Computed values

[HSE06 ΔSCF on r²SCAN+rVV10 geometries] clean GaN(10-10) slab, Cl atom (in Cl3Si; bonded to Si; one of 2 alike) of reacted SiCl4 (split into Cl3Si (on Ga and N) and Cl (on Ga)), coverage 1.01 per nm² (remark: its lab check passed, but had no case like this; other products may be lower): Cl 2p3/2 binding energy (referenced to the vacuum level of the adsorbate-free surface, calibrated to one measured line) = 204.94 eV
[optB88-vdW//rev-vdW-DF2] CH adsorbed on Al-terminated γ-TiAl(110) precovered with 15.3 Al per nm², 1.37 nm² cell (remark: the same calculation in rev-vdW-DF2 missed its lab check on clean surfaces): formation energy ΔEf with respect to gaseous CH4 and H2 = 1.00 eV, E_ads − E_ads(clean surface), positive if weaker = 0.33 eV